Computed values

r²SCAN gives DyCu₂InO₄ in P3̄m1 an energy separation between the two highest valence bands of 0.00 eV.